formula	space group	case	theory	remark	result
Al3N4Y	#8	Cd(Y), alloy with ordered site occupancies	HSE06	not checked against measurements	emission width at 300 K (electron capture at charge 0) 0.52 eV
zinc-blende AlP	F-43m	interstitial Mn	HSE06	a lower state may be missing; this method missed its lab check on levels	emission width at 300 K (hole capture at charge +1) 0.29 eV
argutite (GeO2)	-	Ti(Ge)	DD-RSH-CAM	not converged with the cell's size; this method missed its lab check on levels	emission width at 300 K (electron capture at charge +1) 0.79 eV
Ge4SSe3	#2	In(Ge), ordered alloy, Wyckoff position 2i with 1 S and 2 Se neighbors at an average distance of 2.53 Å	HSE06	a charge may not be stable; not checked against measurements	emission width at 300 K (electron capture at charge 0) 0.28 eV
rhombohedral BaO3Ti	-	Ir(Ti)	DD-RSH-CAM	a charge may not be stable	emission width at 300 K (electron capture at charge 0) 0.69 eV
AlAs4In3	#215	Pt(Al), alloy with ordered site occupancies	DD-RSH-CAM	a lower state may be missing	emission width at 300 K (electron capture at charge +1) 0.19 eV
Al7GaN8	#8	Gd(Ga), alloy with ordered site occupancies	HSE06	-	emission width at 300 K (electron capture at charge +1) 0.58 eV
zinc-blende ZnS	F-43m	C on S's site	DD-RSH-CAM	a charge may not be stable	emission width at 300 K (electron capture at charge 0) 0.46 eV
Ge4S3Se	#2	Bi(S), ordered-alloy cell, site 2i, Ge coordination number 3, mean interatomic distance to these Ge atoms 2.43 Å	HSE06	not checked against measurements	emission width at 300 K (electron capture at charge 0) 0.26 eV
Al8As7Sb	#216	Rh(Al), ordered alloy, 16e, local environment 3As+1Sb, average bond 2.49 Å	HSE06	-	emission width at 300 K (hole capture at charge -1) 0.23 eV
TeZn	-	Pd(Zn)	DD-RSH-CAM	-	emission width at 300 K (electron capture at charge 0) 0.25 eV
AlInP2	#115	Bi(In)	HSE06	-	emission width at 300 K (electron capture at charge +1) 0.27 eV